Calculated properties

Lu2Ni2Al [Immm] / r2SCAN meta-GGA / bulk modulus K 107 GPa
Ca3O2(AsO4) [Cmc21] / r2SCAN meta-GGA / bulk modulus K 75 GPa
LuNi2B2C [I4/mmm] / r2SCAN meta-GGA / bulk modulus K 204 GPa
Tb3Pt2Ga9 [Immm] / r2SCAN meta-GGA / bulk modulus K 100 GPa
LaPdZn2 [Cmcm] / r2SCAN meta-GGA / bulk modulus K 77 GPa
MgPt6Al5 [C2/m] / r2SCAN meta-GGA / bulk modulus K 187 GPa
SrNiIO6 [C2] / r2SCAN meta-GGA / bulk modulus K 103 GPa
LiTbGe [P-62m] / r2SCAN meta-GGA / bulk modulus K 64 GPa